DFT results

Crystal & Symmetry & Theory & Wavelength (dip in reflectance) [nm] & Reflectance (dip in reflectance) [%] \\
\hline
BaSrPt & P3m1 & r²SCAN+rVV10 & 460 & 21 \\
Ga$_{2}$Ir$_{2}$MgLa & P$\bar{3}$m1, #164 & DFT (r2SCAN) & 600 & 55 \\
Ti$_{4}$CuS$_{8}$ & F$\bar{4}$3m, #216 & DFT (r2SCAN) & 620 & 32 \\
ZnAgSr$_{2}$ & Fm$\bar{3}$m, #225 & DFT (r2SCAN) & 560 & 34 \\
EuB$_{6}$ & Pm$\bar{3}$m, #221 & DFT (r2SCAN) & 740 & 19 \\
NiMoHf$_{2}$ & P4/mmm, #123 & DFT (r2SCAN) & 430 & 44 \\
Pd$_{6}$AcRbO$_{8}$ & Pm$\bar{3}$, #200 & DFT (r2SCAN) & 610 & 31 \\
Ti2AgAu & P4mm & DFT (r2SCAN) & 460 & 46 \\
SrAu3Ga4 & P4/mmm & DFT (r2SCAN) & 670 & 68 \\
SrNiAsH & P4/nmm & DFT (r2SCAN) & 430 & 25 \\
Ga$_{3}$Au$_{4}$AgLa$_{2}$ & P$\bar{4}$m2, #115 & DFT (r2SCAN) & 420 & 39 \\
Ca2Zn6Sn & P-3m1 & DFT (r2SCAN) & 480 & 62 \\
GaZnYLa & F$\bar{4}$3m, #216 & DFT (r2SCAN) & 630 & 55 \\
InPd$_{5}$Y$_{2}$ & I4mm, #107 & DFT (r2SCAN) & 540 & 48 \\
Mn4NiIrAl2 & P-4m2 & DFT (r2SCAN) & 540 & 44 \\
InSc$_{7}$ & Fm$\bar{3}$m, #225 & DFT (r2SCAN) & 470 & 39 \\
InZnPt$_{2}$Ba & I$\bar{4}$m2, #119 & DFT (r2SCAN) & 550 & 43 \\
Sc3Ag2Al4 & C2/m & DFT (r2SCAN) & 440 & 38 \\
Zr$_{4}$C$_{2}$Te & R$\bar{3}$m, #166 & DFT (r2SCAN) & 470 & 33 \\
Zn$_{4}$Ca$_{3}$ & Cmcm, #63 & DFT (r2SCAN) & 450 & 55 \\
IrNi$_{2}$Sc & P4/mmm, #123 & DFT (r2SCAN) & 670 & 55 \\
Y2Ni4Zn5 & Fmmm & DFT (r2SCAN) & 520 & 50 \\
GaRuMg & I4mm, #107 & DFT (r2SCAN) & 620 & 41 \\
Th & Fm$\bar{3}$m, #225 & DFT (r2SCAN) & 600 & 72 \\